DFT results

amorphous-phase InGaZnO4, O atom (bonded to 2 In, 1 Ga and 1 Zn; 3.41 Å from the defect) at interstitial H (charge +1; as a hydroxyl; nearest metals Zn at 2.4 Å, Ga at 2.5 Å, In at 2.8 Å, In at 2.9 Å and Zn at 2.9 Å) by r2SCAN (remark: not checked against measurements; a learned potential made the glass; includes a lasting rearrangement of the glass; without the cell's charged background, about 0.2 eV higher per unit of positive charge; with the core hole its sign may differ) => initial-state O 1s binding-energy shift (relative to its element's mean in the defect-free film) -0.17 eV, initial-state O 1s binding-energy shift (relative to the same atom without the defect) 0.11 eV